According to r2SCAN with HSE06 band edges, Tb3CuSiSe7 (P63, no. 173) has an n-type doping limit (E_CBM − EF) of 0.70 eV.
At the DFT-HSE06 level, a (10-10)-oriented surface of Pr3NbO4Cl6 (P63/m, no. 176) (Cl termination above Cl, from the bulk band edges) (remark: 4f levels left out) shows an ionization potential (IP) of 9.30 eV.
At the r2SCAN with HSE06 band edges level, Se-site N in MgZnSeS (R3m, no. 160) (in the growth that favours it most) (remark: further charges may be stable) shows a formation energy in the +1 charge state with the Fermi level at the valence band maximum of 3.99 eV, a formation energy in the 0 charge state with the Fermi level at the valence band maximum of 3.02 eV and a formation energy in the -1 charge state with the Fermi level at the valence band maximum of 3.42 eV.
At the r2SCAN+rVV10 level, the (10-11) surface of rhombohedral Sb (R-3m) (ending in Sb over Sb) shows a tensile surface stress τ averaged over in-plane directions of 2.5 N/m.
At the DFT-r2SCAN level, an isolated Ge impurity in bct indium metal (remark: it replaces In) shows a solution energy E_sol (elemental solute reference) of 0.68 eV, a solution enthalpy at the solid solubility limit of 0.68 eV and a misfit volume ΔV of -5.7 Å³ per solute atom.
At the DFT-HSE06 level, the complex formed by Si-site Sc and a vacancy on the Si sublattice in 4H-carborundum (remark: Sc_Si–v_Si(-1) can rearrange into a lower defect; Sc_Si–v_Si can rearrange into a lower defect; another spin is within 0.1 eV) shows a total magnetisation (charge state -1) of 2 Bohr magnetons.
According to RPA+ on HSE06's orbitals, diffusion of Sn-site Sc via Sn vacancies in tin(IV) oxide (rutile, q=-5) (remark: r2SCAN's barrier changed by -0.33 eV from the smaller supercell to the larger, so it may not be converged in the cell's size; The guest and the vacancy have formal charges of one sign, so they may repel, and be kept together only by the definition; r2SCAN's value in the smaller cell, where this and the later corrections are taken, differs from the larger cell's by 0.34 eV; this method missed its lab check) has a migration barrier in all three dimensions of 2.63 eV.
According to r2SCAN+rVV10, paired Cd-on-Te and Te-on-Cd antisites in Cd2TeSe (P-4m2, no. 115) (charge: 0) (remark: ends as another defect, in which an exchanged atom lies far from the site that it was given) has an antisite pair formation energy (nearby sites) of 3.55 eV.
According to r2SCAN with HSE06 band edges, a vacancy on the Be sublattice in ZnBeSi2N4 (I-4, no. 82) (remark: further charges may be stable) has a number of unpaired electrons (q = +1) of 3, a number of unpaired electrons (q = 0) of 2, a number of unpaired electrons (q = -1) of 1 and a number of unpaired electrons (q = -2) of 0.00.
At the DFT-r2SCAN level, a (10-10)-oriented surface of RbPbIO6 (P6322, no. 182) (Pb (out of PbI) termination above 2 O, 2 O, I (out of PbI) and 2 O) shows an outward displacement of the outermost Pb atoms relative to the slab centre of 0.10 angstrom.
According to r2SCAN with HSE06 band edges, Si-site Na in beta-trisilicon tetranitride has a number of unpaired electrons (q = +3) of 0.00, a number of unpaired electrons (q = +1) of 0.00, a number of unpaired electrons (q = 0) of 3, a number of unpaired electrons (q = -1) of 2, a number of unpaired electrons (q = -2) of 1 and a number of unpaired electrons (q = -3) of 0.00.
According to DFT-HSE06, the (001) surface of Cu2MoO4 (Fddd) (ending in Cu over 2 O, from the bulk band edges) has an ionization potential (IP) of 6.04 eV.